Computed values

## W(110) (clean surface), C atom (bonded to 3 H and O) of intact adsorbed MeOH, coverage 0.88 × 10¹⁴ cm⁻²
r²SCAN ΔSCF on r²SCAN+rVV10 geometries results
remark: not checked against measurements
core-level C 1s binding-energy shift (relative to C bonded to 3 H and O in gaseous MeOH, after adding the adsorbate-free surface's work function): -1.01 eV
initial-state part of the C 1s shift (relative to C bonded to 3 H and O in gaseous MeOH, after adding the adsorbate-free surface's work function): 1.69 eV
final-state (screening) part of the C 1s shift (relative to C bonded to 3 H and O in gaseous MeOH, after adding the adsorbate-free surface's work function): -2.70 eV

## bare RuAl(110), C atom (bonded to O and Co, and to 2 Ru and Al of the surface; one of 2 alike) of intact adsorbed Co(CO)3(NO), coverage 1.00 per nm²
RPBE ΔSCF on r²SCAN+rVV10 geometries results
remark: not checked against measurements; at best metastable, as a reacted form is lower
core-level C 1s binding-energy shift (relative to C bonded to O and Co in gaseous Co(CO)3(NO), after adding the adsorbate-free surface's work function): -3.62 eV

## Al₂O₃ (amorphous, 7.2 surface OH per nm²), C atom (bonded to 3 H and N; one of 2 alike) of intact adsorbed HNMe2, coverage 0.90 × 10¹⁴ cm⁻²
PBEsol ΔSCF on r²SCAN+rVV10 geometries results
remark: not checked against measurements; one small patch, and a learned potential made the glass; the surface is metastable, as it has a lower form
core-level C 1s binding-energy shift (relative to C bonded to 3 H and N in gaseous HNMe2): -0.06 eV

## α-cristobalite SiO₂(101) surface with 4.9 single silanol groups per nm², C atom (in C7H13HfN2; bonded to 3 H and N; one of 2 alike) of the adsorbed product of the step O-Hf(C5H5)(NMe2)2* + NH3 → O-Hf(C5H5)(NH2)(NMe2)* + HNMe2 (earlier: HfCp(NMe2)3 binds at O-H and loses NMe2 as HNMe2), coverage 0.61 × 10¹⁴ cm⁻²
r²SCAN ΔSCF on r²SCAN+rVV10 geometries results
remark: not checked against measurements; the product may have lower forms
core-level C 1s binding-energy shift (relative to C bonded to 3 H and N in gaseous HfCp(NMe2)3): 0.44 eV
initial-state part of the C 1s shift (relative to C bonded to 3 H and N in gaseous HfCp(NMe2)3): 0.85 eV
final-state (screening) part of the C 1s shift (relative to C bonded to 3 H and N in gaseous HfCp(NMe2)3): -0.41 eV

## (0001) face of hexagonal-phase La₂O₃ after hydroxylation, with OH at an areal density of 10.0 nm⁻², C atom (in CH3O3S; bonded to 3 H and S) of the adsorbed product of the step OH* + MeSO3H → O3SMe* + H2O, coverage 0.83 × 10¹⁴ cm⁻²
HSE06 ΔSCF on r²SCAN+rVV10 geometries results
remark: not checked against measurements; one of several forms of this termination; the surface is metastable, as it has a lower form; the product may have lower forms; a little less sure, as it converged slowly
core-level C 1s binding-energy shift (relative to C bonded to 3 H and S in gaseous MeSO3H): -1.89 eV

## bare a-InGaZnO₄ surface, C atom (bonded to H and 2 C, and to Ga of the surface) of intact adsorbed MgCp2, coverage 0.86 × 10¹⁴ cm⁻²
PBEsol ΔSCF on r²SCAN+rVV10 geometries results
remark: not checked against measurements; one small patch, and a learned potential made the glass; partly dissociated, with a bond stretched by over 18%; at best metastable, as a reacted form is lower
core-level C 1s binding-energy shift (relative to C bonded to H, 2 C and Mg in gaseous MgCp2): -0.60 eV

## SiO₂/4H-SiC (polar faces), C atom (bonded to 1 C at 1.67 Å and 3 Si at 1.93 to 1.94 Å; bonded to the added C; 5.9 Å into the 4H-SiC from the interface at the C face (000-1) of 4H-SiC) at C on Si's site (charge 0; 6.4 Å into the 4H-SiC from the interface at the C face (000-1) of 4H-SiC) in a stack
PBEsol ΔSCF on HSE06 geometries results
remark: atoms' shifts narrowly missed their lab check; one small model of the interface
core-level C 1s binding-energy shift (relative to the same atom without the defect): 0.64 eV
initial-state part of the C 1s shift (relative to the same atom without the defect): 0.76 eV
final-state (screening) part of the C 1s shift (relative to the same atom without the defect): -0.12 eV

## pristine (010) facet of Pnma NiSi (smallest lattice constant b), C atom (in CO; bonded to O, and to Ni of the surface) of reacted Mo(CO)6 (split into C5MoO5 (on Ni and Si) and CO (on Ni)), coverage 0.89 × 10¹⁴ cm⁻²
r²SCAN ΔSCF on r²SCAN+rVV10 geometries results
remark: not checked against measurements; the thin slab distorts; the surface is metastable, as it has a lower form; other products may be lower
core-level C 1s binding-energy shift (relative to C bonded to O and Mo in gaseous hexacarbonylmolybdenum, after adding the adsorbate-free surface's work function): -2.39 eV
initial-state part of the C 1s shift (relative to C bonded to O and Mo in gaseous hexacarbonylmolybdenum, after adding the adsorbate-free surface's work function): 0.02 eV
final-state (screening) part of the C 1s shift (relative to C bonded to O and Mo in gaseous hexacarbonylmolybdenum, after adding the adsorbate-free surface's work function): -2.41 eV

## monoclinic HfO₂(001) slab confined between the (001) faces of two Ti₃AlC electrodes, C atom (bonded to 6 Ti at 2.02 to 2.10 Å; 2.9 Å from the defect's centre; 2.0 Å into the electrode from the electrode's outer plane) at interstitial H (4.1 Å into the electrode from the electrode's outer plane) in a stack
LAK ΔSCF on r²SCAN geometries results
remark: atoms' shifts narrowly missed their lab check; one small model of the interface; the stack's own moments are left out
core-level C 1s binding-energy shift (relative to the same atom without the defect): 0.02 eV

## bare Ir(111), C atom (bonded to 3 H and C) of intact adsorbed acetic acid, coverage 0.98 per nm²
PBEsol ΔSCF on r²SCAN+rVV10 geometries results
remark: not checked against measurements; the hole is probably overscreened in this small cell; a charge-transfer final state, so the main line may lie higher
core-level C 1s binding-energy shift (relative to C bonded to 3 H and C in gaseous AcOH, after adding the adsorbate-free surface's work function): -0.31 eV

## bare Ru(0001), C atom (bonded to H and 2 C, and to 2 Ru of the surface) of intact adsorbed (benzene)(1,3-cyclohexadiene)ruthenium, coverage 0.99 per nm²
r²SCAN ΔSCF on r²SCAN+rVV10 geometries results
remark: not checked against measurements; partly dissociated, with a bond stretched by over 18%; at best metastable, as a reacted form is lower
core-level C 1s binding-energy shift (relative to C bonded to H, 2 C and Ru in gaseous Ru(C6H6)(chd), 1.41, 1.42 and 2.24 Å from its heavy neighbours, after adding the adsorbate-free surface's work function): -0.58 eV
initial-state part of the C 1s shift (relative to C bonded to H, 2 C and Ru in gaseous Ru(C6H6)(chd), 1.41, 1.42 and 2.24 Å from its heavy neighbours, after adding the adsorbate-free surface's work function): 2.03 eV
final-state (screening) part of the C 1s shift (relative to C bonded to H, 2 C and Ru in gaseous Ru(C6H6)(chd), 1.41, 1.42 and 2.24 Å from its heavy neighbours, after adding the adsorbate-free surface's work function): -2.61 eV

## Si(110):H with a single H on every topmost Si atom, C atom (in C5H9O2; bonded to H, O and 2 C) of reacted acetylacetone (enol) (turned into C5H9O2 (with H from the slab, on Si)), coverage 0.80 × 10¹⁴ cm⁻²
PBEsol ΔSCF on r²SCAN+rVV10 geometries results
remark: not checked against measurements; other products may be lower
core-level C 1s binding-energy shift (relative to C bonded to O and 2 C in gaseous Hacac, 1.25, 1.43 and 1.50 Å from its heavy neighbours): -1.74 eV

## clean (-111)-oriented monoclinic ZrO₂ surface, C atom (bonded to 3 H and N; one of 4 alike) of intact adsorbed SiMe2(NMe2)2, coverage 0.75 × 10¹⁴ cm⁻²
HSE06 ΔSCF on r²SCAN+rVV10 geometries results
remark: not checked against measurements
core-level C 1s binding-energy shift (relative to C bonded to 3 H and N in gaseous SiMe2(NMe2)2): -0.06 eV

## 0.5 ML O(3-fold hollow)/Mo(110)-(2×1), C atom (bonded to H and 2 C; one of 3 alike) of intact adsorbed pyridine, coverage 0.89 × 10¹⁴ cm⁻²
RPBE ΔSCF on r²SCAN+rVV10 geometries results
remark: not checked against measurements
core-level C 1s binding-energy shift (relative to C bonded to H and 2 C in gaseous pyridine, 1.39 and 1.39 Å from its heavy neighbours, after adding the adsorbate-free surface's work function): -1.13 eV

## hydroxylated monoclinic HfO2(-111), with 2.3 terminal OH and 2.3 bridging OH per nm², C atom (bonded to H, C and N; 1.5 Å above the adsorbate-free surface's top heavy atom) of intact adsorbed imidazole, coverage 0.76 per nm²
HSE06 ΔSCF on r²SCAN+rVV10 geometries results
remark: not checked against measurements
core-level C 1s binding-energy shift (relative to C bonded to H, C and N in gaseous imidazole, 1.37 and 1.37 Å from its heavy neighbours): 0.40 eV

## Cu(111) (clean surface), C atom (bonded to N and 2 C; C-N 1.36 Å, C-C 1.39 to 1.41 Å) of intact adsorbed benzotriazole, coverage 1.14 × 10¹⁴ cm⁻²
RPBE ΔSCF on r²SCAN+rVV10 geometries results
remark: not checked against measurements
core-level C 1s binding-energy shift (relative to C bonded to N and 2 C in gaseous benzotriazole, 1.36, 1.39 and 1.41 Å from its heavy neighbours, after adding the adsorbate-free surface's work function): -0.87 eV